Computed values

| Crystal | Case | Theory | Remark | Minimum Al–N bond length [Å] | Al-N bond length (max) [Å] | Surface–adsorbate Al–F bond length [Å] |
|---|---|---|---|---|---|---|
| bare AlN(10-10) | surface Al atom (bonded to 3 N, and to F of the adsorbate; 0.1 Å below the adsorbate-free surface's top heavy atom) beside reacted hexafluoroacetylacetone (enol) (split into C5H2F5O2 (on Al and N) and F (on Al)), coverage 1.08 per nm² | r2SCAN+rVV10 | other products may be lower | 1.78 | 1.89 | 2.06 |